crystal	case	theory	remark	closest Cl–Rh contact distance to the surface [Å]	largest Cl(adsorbate)–Rh(surface) bond distance [Å]	height h above the top non-H atom of the adsorbate-free slab [Å]
clean (111) surface of rhodium	Cl atom (bonded to 3 Rh of the surface) of reacted SiCl2 (split into ClSi (on Rh) and Cl (on Rh)), θ = 1.01 nm⁻²	r²SCAN+rVV10	other products may be lower	2.40	2.45	1.9